First-principles data

AlN [P63mc], wurtzite structure, in compression along [0001], other stresses relaxed by r2SCAN meta-GGA → (V − V_0)/V_0 at 0.8% strain in compression -0.5 %, (V − V_0)/V_0 at 2% strain in compression -1.2 %, (V − V_0)/V_0 at 4% strain in compression -2.3 %, (V − V_0)/V_0 at 6% strain in compression -3.2 %, (V − V_0)/V_0 at 8% strain in compression -4.0 %, (V − V_0)/V_0 at 8.6% strain in compression -4.3 %